## NbS2H, two-dimensional crystal, bilayer, one layer rotated by 180°, S directly above Nb
HSE06+D3 results
CBM depth below vacuum: 4.10 eV

## PbAt2, two-dimensional crystal, 2L, θ = 0°, At aligned over a deeper At atom
r²SCAN+rVV10 results
CBM depth below vacuum: 3.82 eV

## Mg2Ga2S5, two-dimensional crystal, two monolayers stacked with a 180° twist, sulfur above sulfur
MS0 results
CBM depth below vacuum: 3.75 eV

## cadmium(II) bromide, two-dimensional crystal, 2L, θ = 0°, Br aligned over a deeper Br atom
HSE06@PBE results
CBM depth below vacuum: 3.79 eV

## nickel(IV) oxide, two-dimensional crystal
TASK results
CBM depth below vacuum: 6.88 eV

## SnAt2, two-dimensional crystal
DFT-LDA results
CBM depth below vacuum: 4.05 eV

## gallium(II) selenide, two-dimensional crystal, two monolayers stacked with a 180° twist, selenium above selenium
DFT-LDA results
CBM depth below vacuum: 4.17 eV

## Sb2SSe2, sheet, two layers, parallel, Se over S
optB88-vdW results
CBM depth below vacuum: 5.14 eV